Crystal, Space group, Theory, Mean bond length between the Br site and its 2 nearest neighbours [Å]
CdBr3, C2, PBEsol, 2.586
ordered BeBr1.5I0.5, Cm, HSE06+D3, 2.183